When the bcc Mo(001)/Mo(001) interface with 6.7 × 10¹⁴ N atoms/cm² between the two sides (bottom-up layer sequence, 0° between close-packed rows) is calculated with DFT (r2SCAN) (remark: an idealized interface; a lower electronic state may exist), the mean net Bader charge on interlayer N is -1.54 e and the smallest distance between an nitrogen atom and any molybdenum atom is 1.97 Å.